Computed values

Within PBEsol ΔSCF on r2SCAN geometries, the mean line of the regular Zr atoms 3 to 5.5 Å from the metal in the amorphous ZrO2 in a stack of a-ZrO₂ with Pt(111) top and bottom electrodes (remark: one small model of the interface; the oxide's binding energies are probably too high) is found to have a difference of the Zr 3d binding energy from that of gaseous ZrF4 (the solid's counted from the Fermi level, and the gas's from the vacuum level) of -9.68 eV.

Within PBEsol, Al-substituted Pbca HfO₂ (antipolar orthorhombic), Al/(all cations) = 6.25%, compensating O vacancy site fraction = 1.56% (on a (001) polar-phase template at +2% epitaxial strain, in its own energetically favored orientation, one Hf₃₀Al₂O₆₃ quasirandom configuration) (remark: not checked against measurements) is found to have an energy relative to the polar Pca21 film of 1.4 meV per formula unit.

Within RPBE//r2SCAN+rVV10, the reaction Al(CH3)2* + F* + CH4(g) → Al(CH3)3* + HF(g) at a top Al atom (originally bonded to 5 F) on α-AlF3(01-12) at its fivefold site (1.92 nm² cell) (remark: not checked against measurements; a state may be metastable; includes a rearrangement of the surface) is found to have a reaction energy of the ligand's uptake of 2.57 eV.

the aqueous cleavage of the Ge-Ge bond of Ge(GeH3)2F-GeH3 (a cluster model of germanium) by HF2⁻ (3 further explicit waters, etchant at 1 mol/L, associative path) was studied in B3LYP-D4/C-PCM (remark: this method missed its lab check; ωB97M-V's barriers for Ge and SiGe are far above those from measured etch rates), where its Gibbs energy rise at 25 °C (between the two points that set ωB97M-V's barrier) equals 145.2 kJ/mol.

A C atom (bonded to 3 H and O; one of 4 alike) of intact adsorbed Hf(OMe)4 on amorphous SiO₂ with 4.1 OH groups/nm² (adsorbate coverage of 0.69 per nm²) was studied in r2SCAN ΔSCF on r2SCAN+rVV10 geometries (remark: not checked against measurements; one small patch, and a learned potential made the glass; the surface is metastable, as it has a lower form), where its core-level C 1s binding-energy shift (relative to C bonded to 3 H and O in gaseous Hf(OMe)4) equals -0.31 eV, its initial-state part of the C 1s shift (relative to C bonded to 3 H and O in gaseous Hf(OMe)4) equals 0.35 eV and its final-state (screening) part of the C 1s shift (relative to C bonded to 3 H and O in gaseous Hf(OMe)4) equals -0.66 eV.

Within DD-PBE0 on HSE06 geometries, an interstitial vanadium atom in diamond cubic silicon (charge 0, spin 5/2, about Td symmetry, nucleus: Si with 4 Si at 2.31 to 2.41 Å and 1 V at 2.49 Å, 2.49 Å from the atom with the most spin, mean of 4 alike) (remark: the ground state is unsure; the isotropic part lacks core polarization) is found to have an isotropic ²⁹Si hyperfine coupling a of 4.83 MHz and an axial ²⁹Si hyperfine coupling b (A∥ = a + 2b) of 1.06 MHz.

An O atom (bonded to 3 In and 1 Zn at 2.06 to 2.35 Å) in amorphous InZnO_x (In/Zn = 2/1) (melt-quench model no. 2, without defects) was studied in r²SCAN (remark: such values missed their lab check; a learned potential made the glass), where its quadrupole coupling C_Q of ¹⁷O equals 4.18 MHz and its field-gradient asymmetry η equals 0.41.

Within HSE06, Sr/Si co-substituted wurtzite AlN with cation-site fractions of 8.33% Sr and 8.33% Si (no applied stress, one SQS realization with cell contents Al₄₀Sr₄Si₄N₄₈) (remark: the same calculation in r2SCAN+rVV10 missed its lab check) is found to have an optical permittivity perpendicular to c of 4.34 and an optical permittivity along c of 4.49.

adsorbed layer of I atoms on Al-terminated NiAl(100) (supercell area of 1.0 nm²) was studied in rev-vdW-DF2 (remark: not checked against measurements), where its mean formation energy per adsorbate (7.0 per nm², against I2(g)) equals -2.03 eV, its mean formation energy per adsorbate (8.0 per nm², against I2(g)) equals -1.77 eV and its mean formation energy per adsorbate (9.0 per nm², against I2(g)) equals -1.53 eV.

Within r²SCAN, W at the Σ7 (321)[-111] symmetric tilt grain boundary in bcc Mo (X_Mo substitutional at the GB, distance to GB plane 0.8 Å, one X atom per 0.93 nm²) (remark: this method missed its lab check) is found to have a segregation energy from a substitutional site in bulk Mo (negative if bound) of 0.07 eV.

Within ωB97M-V/SMD//B3LYP-D4 with no outer waters, aqueous [SnCl(OH)(H2O)2] (seesaw, singlet) is found to have a Wiberg bond order from Sn to Cl of 0.67, a Wiberg bond order from Sn to hydroxide of 0.63, a lowest Wiberg bond order from Sn to water of 0.19 and a highest Wiberg bond order from Sn to water of 0.20.

the splitting of surface-bound SiOC(CH₃)(CHC(CH₃)(O)) into surface-bound acac and one Si adatom on the (211) face of Rh (acac: acetylacetonate) was studied in optB88-vdW//rev-vdW-DF2 (remark: the same calculation in rev-vdW-DF2 missed its lab check), where its activation barrier from the adsorbed reactant equals 0.90 eV.

The reaction SiH2Cl* → SiH* + HCl(g) (elimination from an adsorbed fragment; the group's Cl leaves with one of its own H atoms) at the two atoms of one dimer (Ge-SiH2Cl and Ge-H) on Si(001)-(2×1):H surface, apart from the reacting sites (2.36 nm² supercell) was studied in transition-state theory on HSE06-D3(BJ)//r2SCAN+rVV10 (remark: not checked against measurements), where its log10 of the rate constant of crossing the barrier in s⁻¹ (from the start of the path, 400 °C) equals -7.7, its log10 of the rate constant of crossing the barrier in s⁻¹ (from the start of the path, 600 °C) equals -2.7, its log10 of the rate constant of crossing the barrier in s⁻¹ (from the start of the path, 800 °C) equals 0.4 and its log10 of the rate constant of crossing the barrier in s⁻¹ (from the start of the path, 1000 °C) equals 2.5.

Within r2SCAN+rVV10 with its own Born charges and ε∞, rocksalt MgO (stress-free, space group Fm-3m, pseudocubic axes a ≤ b ≤ c, single domain at 0 K and fixed strain) (remark: r2SCAN+rVV10 misses the rise in permittivity seen in real (Be,Mg)O films) is found to have a static permittivity along a of 9.19, a static permittivity along b of 9.19 and a static permittivity along c of 9.19.

HF/Ge(100) at a coverage of 4.7 HF per nm², starting from the clean p(2×2) buckled-dimer surface (1.28 nm² supercell) was studied in r2SCAN+rVV10 (remark: a rebuilt layer, which a real surface needn't reach; from a provisional projection), where its mean F-Ge ICOHP (added F bonded to 2 Ge) equals -3.42 eV and its mean F-Ge bond order ICOBI (added F bonded to 2 Ge) equals 0.31.

Within DLPNO-CCSD(T)/CBS//B3LYP-D4 plus ωB97M-V/SMD solvation, the breaking of the Ge–Cl bond in Ge(OH)₃-Cl by aqueous OH⁻ (3 additional explicit water molecules, 1 M etchant, associative mechanism) (remark: this method missed its lab check) is found to have a Gibbs energy barrier at 25 °C (largest rise from the reactants or any minimum reached first) of 51.6 kJ/mol and a log10 of the Eyring rate per bond in s⁻¹ (25 °C, 1 mol/L of etchant) of 3.8.

Within LAK + Boltzmann transport with a constant mean free path, α-V₃S (crystal structure from r2SCAN) (remark: the same calculation in r2SCAN missed its lab check) is found to have an ordinary weak-field Hall coefficient at 295 K (negative if electron-like) (field along a) of -1.50 ×10⁻¹⁰ m³/C, an ordinary weak-field Hall coefficient at 295 K (negative if electron-like) (field along c) of 0.207 ×10⁻¹⁰ m³/C and an ordinary weak-field Hall coefficient at 295 K (negative if electron-like) (averaged over directions) of -0.928 ×10⁻¹⁰ m³/C.

BuSH adsorbed on bare CoSi2(111), ending in a Si-Co-Si trilayer (coverage 0.91 per nm², intact) was studied in rev-vdW-DF2, where its shortest bond from adsorbate S to surface Co equals 2.27 Å.

Within ωB97M-V/C-PCM//B3LYP-D4, aqueous Si–Si bond cleavage in Si(SiH₃)F₂-SiH₃ (a cluster model of silicon) by H2O with the assistance of H₃PO₄ (3 additional explicit water molecules, 1 M etchant, associative mechanism) (remark: this method missed its lab check; the change with temperature is unreliable) is found to have a log10 of the Eyring rate per bond in s⁻¹ (80 °C, 1 mol/L of etchant) of -2.0 and a log10 of the Eyring rate per bond in s⁻¹ (160 °C, 1 mol/L of etchant) of -1.0.

Within transition-state theory on r2SCAN+rVV10, the reaction RuO4 → RuO3* + O* at a full inhibitor layer of benzenethiol (bound by PhSH → C6H5* + S* + ½ H2; 1.9 per nm²), less one molecule per cell, on Ru (0001), bare (10 Pa gas pressure, 1.57 nm² cell) (remark: not checked against measurements; a higher saddle may lie on the way; a structure isn't fully relaxed; from a constrained structure, not a true saddle; with estimated vibrations) is found to have a log10 of the net rate per site in s⁻¹, ignoring competing reactions (150 °C) of 4.3, a log10 of the net rate per site in s⁻¹, ignoring competing reactions (250 °C) of 4.3 and a log10 of the net rate per site in s⁻¹, ignoring competing reactions (350 °C) of 4.2.

Ga on Hf's site in HfZrO4 (space group Pc) (polar orthorhombic phase, Hf and Zr in alternate (001) planes, charge -2, spin 1/2, about C1 symmetry, nucleus: Ga with 3 O at 1.96 to 2.12 Å, part of the defect and with the most spin) was studied in HSE06 (remark: this charge is never the stable one; the isotropic part lacks core polarization), where its principal ⁶⁹Ga hyperfine value (smallest in size) equals 7657 MHz, its principal ⁶⁹Ga hyperfine value (middle in size) equals 7658 MHz and its principal ⁶⁹Ga hyperfine value (largest in size) equals 7774 MHz.

the aqueous equilibrium [Co(H2O)6]²⁺ + C2H4N4 ⇌ [Co(C2H4N4)(H2O)5]²⁺ + H2O (ligand, in any protonation state: 3-amino-1,2,4-triazole) was studied in ωB97M-V/SMD//B3LYP-D4 with 12 explicit outer waters (remark: this method missed its lab check; the method's mean absolute error on like measurements is 1.8 log units), where its log10 of the binding constant at 25 °C equals 4.8 and its standard Gibbs energy of reaction at 25 °C equals -27.6 kJ/mol.

The reaction RuCp2 → C10H9Ru* + H* (by C-H scission; RuCp2 = bis(cyclopentadienyl)ruthenium) at a full inhibitor layer of 3-hexyne (bound by hexyne → C6H9* + ½ H2; 2.7 per nm²), less one molecule per cell, on Cu (111), bare (10 Pa gas pressure, 1.48 nm² cell) was studied in transition-state theory on optB88-vdW//r2SCAN+rVV10 (remark: not checked against measurements; an unconfirmed saddle; the inhibitors move aside, over an unknown barrier; with estimated vibrations), where its Arrhenius activation energy of the reaction from the adsorbed state (250 °C) equals 1.38 eV, its log10 of the rate constant of the reaction from the adsorbed state in s⁻¹ (250 °C) equals -0.6, its log10 of the reverse rate constant in s⁻¹ (250 °C) equals 5.2 and its log10 of the reaction probability per collision (250 °C) equals -8.4.

Tetrakis(dimethylamido)hafnium adsorbed on a full inhibitor layer of ethanol (bound by EtOH + OH* → C2H5O* + H2O; 5.6 per nm²) on Cu2O(100) with 5.6 bridging OH per nm² (a model of copper's native oxide) (1.43 nm² cell) was studied in r2SCAN+rVV10, where its shortest distance from the molecule's Hf to an inhibitor's H equals 3.44 Å, its height of the precursor's Hf above the undisturbed layer's top heavy atom equals 4.2 Å and its net Bader charge of the adsorbed molecule equals 0.01 e.

Within ωB97X-D3(BJ), the IrF₆ + Zn(C₂H₅)₂ → Ir(C₂H₅)F₅ + Zn(C₂H₅)F ligand-exchange transition state in the gas phase (quartet path, step 2 of 2) is found to have a Ir-F distance (bond that the reaction breaks) of 2.33 Å, a Ir-F Mayer bond order (bond that the reaction breaks) of 0.20, a Zn-C distance (bond that the reaction breaks) of 4.42 Å, a Zn-C Mayer bond order (bond that the reaction breaks) of 0.00, a Ir-C distance (bond that the reaction forms) of 2.81 Å and a Ir-C Mayer bond order (bond that the reaction forms) of 0.38.

layered hexagonal (held flat) GaN with Zn on 25% of the cation sites and Ti on 25% of the cation sites (stress-free, one quasi-random Ga24Zn12Ti12N48 cell) was studied in HSE06 on r2SCAN+rVV10 geometries (remark: this method missed its lab check), where its computed band gap (counting any defect levels) equals 1.89 eV.

The 15 non-hydroxyl O atoms (those within 4 Å of the defect) at interstitial H (charge -1; as a hydroxyl; nearest metals Ga at 2.4 Å, In at 2.5 Å, In at 2.8 Å, In at 3.2 Å and Zn at 3.3 Å) in amorphous InGaZnO4 (cooled at 3 K/ps) was studied in r²SCAN (remark: not checked against measurements; a learned potential made the glass; it may ionize in a larger cell; metals trap two of the electrons, and in HSE06 such forms are almost never as stable as charge +1; includes a lasting rearrangement of the glass; without the cell's charged background, about 0.2 eV higher per unit of positive charge), where its mean initial-state O 1s binding-energy shift (relative to the same atoms without the defect) equals -0.02 eV.

A complex of a vacancy on the silicon sublattice and carbon substituting for silicon (VSi–CSi) in beta-silicon nitride (space group P6₃/m) (charge 0, spin 1, about C1 symmetry, nucleus: Si with 4 N at 1.70 to 1.84 Å, 3.02 Å from the atom with the most spin) was studied in DD-PBE0 on HSE06 geometries (remark: the ground state is unsure), where its net spin on the atom (in its Voronoi cell) equals -0.001 electrons.

Within PBEsol, brittle cleavage along a (0001) sheet of Nb solutes occupying Co lattice sites in Co (cobalt) (space group P6₃/mmc) (Γ_Nb = 4.78 nm⁻² (1 per 4 primitive 2D cells), cell charge q = 0, cleaved between atomic planes spaced by 1.98 Å) is found to have a rigid separation energy (at a rigid opening of 0.25 Å) of 0.396 J/m², a rigid separation energy (at a rigid opening of 0.45 Å) of 1.024 J/m², a rigid separation energy (at a rigid opening of 0.56 Å) of 1.407 J/m², a rigid separation energy (at a rigid opening of 0.65 Å) of 1.722 J/m², a rigid separation energy (at a rigid opening of 0.9 Å) of 2.543 J/m² and a rigid separation energy (at a rigid opening of 1.4 Å) of 3.778 J/m².

substitutional B on a threefold-coordinated C site with three Si neighbors near the 4H-SiC/SiO₂ interface (polar faces) (d = 0.9 Å into 4H-SiC, interface 2: SiO₂/C-face 4H-SiC(000-1)) was studied in HSE06 (remark: one site in one model; this method missed its lab check), where its transition level above valence band of 4H-SiC (+1/0) equals 0.04 eV and its transition level above valence band of 4H-SiC (0/-1) equals 2.31 eV.

Within LAK, ScNiP (space group Pnma) (after r2SCAN structural relaxation, unit cell with b < a < c) (remark: its Fermi surface is small, so slight doping could change this greatly) is found to have a mean Fermi velocity of 3.22 ×10⁵ m/s.

The reaction O-H* + Hf(NMe2)4 → O-Hf(NMe2)3* + HNMe2 (Hf(NMe2)4 = tetrakis(dimethylamido)hafnium) at a full inhibitor layer of acetic acid (bound by AcOH + OH* → C2H3O2* + H2O; 3.4 per nm²), less one molecule per cell, on amorphous WO3 with 4.1 OH per nm² (a model of tungsten's native oxide) (1.46 nm² cell) was studied in r2SCAN+rVV10 (remark: not checked against measurements; may be too low, as electrons probably enter the slab's coarsely sampled conduction band; one patch of a glass that a learned potential made), where its reaction energy (from the separated reactants to the adsorbed products) equals -1.94 eV.